Computed values

Calculations on Cu2InAlO4 in P2/m (biaxial ε_∥ = -2.4%, (001) plane) with r2SCAN+rVV10 yield an electron effective mass m* of 0.54 mₑ. Calculations on Cs3YBr6 in Fm-3m with GGA-PBEsol yield an electron effective mass m* of 0.39 mₑ. With mBJ, we obtain for HfZr2SiO8 in Pmmm an electron effective mass m* of 0.73 mₑ. With GGA-PBE, we obtain for GaAlSb2 in Cm (+2.4% uniaxial strain along [100]) an electron effective mass m* of 0.05 mₑ. With LAK, we obtain for a 2D slab of Sb2Ge3O9 (uniaxially strained in-plane by +1.5%, normal to a shortest lattice vector) (remark: doubtful) an electron effective mass m* of 6.18 mₑ. Calculations on Hf3ZrO8 in I-42m with PW91 yield an electron effective mass m* of 0.84 mₑ. With TASK, we obtain for NaMnAs in P4/nmm (biaxial ε_∥ = +1.2%, (110) plane) an electron effective mass m* of 1.65 mₑ. Calculations on Pb2AlNbO6 in Pmm2 with DFT-LDA (remark: doubtful) yield an electron effective mass m* of 0.86 mₑ. Calculations on Se5S in P1 (under uniaxial strain of -2% in the [001] direction) with GLLB-SC yield an electron effective mass m* of 0.29 mₑ. Calculations on a sheet of Sb4Se3Te3 (-1.5% biaxial strain in its plane) with GGA-PBE yield an electron effective mass m* of 0.12 mₑ. With GGA-PBE, we obtain for Li2NbBiO6 in R3 an electron effective mass m* of 0.64 mₑ. With r2SCAN meta-GGA, we obtain for MgGeN2 in P3m1 an electron effective mass m* of 0.16 mₑ.